Simulation summary

When Cd₆S₃Se₂Te [P31m] (+1.5% axial strain in the [11̄00] direction) is calculated with PBE0@PBE, the theoretical band gap is 1.98 eV.
When body-centered tetragonal ZnO is calculated with GGA-PBE (remark: doubtful), the low-frequency dielectric constant is 10.2. In experiments on ZnO (P63mc), the static permittivity is 9.26.
We ran SevenNet-0+D3(BJ) (machine-learned potential) on Sn₂PtS₅Se [Cm] (remark: without LO-TO splitting) and found that its maximum zone-center phonon frequency (no LO-TO splitting) is 303 cm^-1.
We ran LDA on Ge2BiSbSe5 [R3m] (remark: without LO-TO splitting) and found that its maximum zone-center phonon frequency (no LO-TO splitting) is 218 cm^-1.